Simulation summary

wurtzite AlN with Si on 6.25% of the cation sites and compensating vacancies on 2.08% of the cation sites ((0001) film at -1% biaxial strain, one quasi-random Al44Si3N48 cell, single domain) was studied in r2SCAN meta-GGA (remark: the same calculation in r2SCAN+rVV10 missed its lab check), where its piezoelectric constant d33,f of a clamped film (along its normal) equals 3.22 pm/V.
Within r²SCAN+rVV10, the noncentrosymmetric orthorhombic Pca2₁ polymorph of Hf₀.₅Zr₀.₅O₂ ((101) thin film under +2% epitaxial strain, equal biaxial, one Hf₁₆Zr₁₆O₆₄ SQS supercell, single-domain, Cartesian 1 along the longest lattice vector of the polar cell, 3 along +P with fluorite as the zero of polarization) (remark: not checked against measurements) is found to have a piezoelectric constant d33,f of a clamped film (along its normal) of -2.62 pm/V.
polar orthorhombic (Pca21) HfO2 with Sc on 6.25% of the cation sites and compensating vacancies on 1.56% of the O sites ((001) film at +3% biaxial strain, one quasi-random Hf30Sc2O63 cell, single domain, axis 1 the long one and 3 along the polarization as counted from fluorite) was studied in r2SCAN meta-GGA (remark: not checked against measurements), where its piezoelectric constant d33,f of a clamped film (along its normal) equals -8.30 pm/V.
Within DFT-LDA, polar orthorhombic (Pca21) ZrO₂ with Mg on 3.12% of the cation sites and compensating vacancies on 1.56% of the O sites ((001) thin film under +2% epitaxial strain, equal biaxial, one Zr₃₁MgO₆₃ SQS supercell, single-domain, Cartesian 1 along the longest lattice vector of the polar cell, 3 along +P with fluorite as the zero of polarization) (remark: not checked against measurements) is found to have a piezoelectric constant d33,f of a clamped film (along its normal) of -6.46 pm/V.